At the GGA-PBEsol level, ordered In₀.₇₅Ga₀.₂₅ (space group #65) (ε_biax = -3% in the (100) plane) (remark: doubtful) shows a Fermi-surface average of vF of 11.17 10⁵ m/s and a strain-induced change in total energy of 9.698 meV per atom.
At the GGA-PBEsol level, CuCaOS (space group #47) (pressurized to 10 GPa) shows a Fermi-surface average of vF of 6.297 10⁵ m/s.